Computed values

Within r2SCAN, Ni2Mn2SiSb (I-42d) is found to have an average volume per atom of 15 Å^3/atom.
Within DD-RSH-CAM with spin-orbit coupling, Cs2SiP2 (Ibam) is found to have a calculated band gap of 2.5 eV.
AuEr2 (Pnma) was studied in r2SCAN (remark: 4f moments left out), where its net magnetic moment μ equals 0.0 μ_B/atom.
YAgS2 (P212121) was studied in r2SCAN, where its density equals 4.87 g/cm^3 and its cohesive energy (E_coh) equals 4.78 eV per atom.
Within PBE, CaTe2 (Pa-3) is found to have a formation energy per atom of -1.0 eV per atom.
Within PBE, PrCoAl4 (Pmma) is found to have a formation energy per atom of -0.5 eV per atom.
As measured, ZnPo (F-43m) has a density of 7.2 g/cm³ (sphalerite). Within r2SCAN, ZnPo (F-43m) is found to have a density of 7.20 g/cm^3, a decomposition energy (negative if stable) of -304 meV per atom and a cohesive energy (E_coh) of 2.14 eV per atom.
V2As3 (C2/m) was studied in r2SCAN, where its density equals 6.06 g/cm^3, its decomposition energy (negative if stable) equals 194 meV per atom, its cohesive energy (E_coh) equals 3.92 eV per atom and its electronic density of states at the Fermi level N(E_F) equals 0.33 per eV per atom.
SnTlAs2 (P3m1) was studied in r2SCAN, where its density equals 6.94 g/cm^3, its cohesive energy (E_coh) equals 2.69 eV per atom and its electronic density of states at the Fermi level N(E_F) equals 0.424 per eV per atom.
Within r2SCAN, Ra3SiO5 (P-43m) is found to have an average volume per atom of 20 Å^3/atom.
Mn3Os (Immm) was studied in r2SCAN, where its highest magnetic moment on any atom equals 3.59 μB, its μ_0M_s equals 0.00 T, its magnitude of the spin polarisation of the Fermi-level density of states equals 0.0 % and its min(E_non-FM) − E_FM equals -322 meV per magnetic atom.
MnPoBr6 (C2) was studied in r2SCAN+U+rVV10, where its density equals 4.83 g/cm^3 and its decomposition energy (negative if stable) equals -11 meV per atom.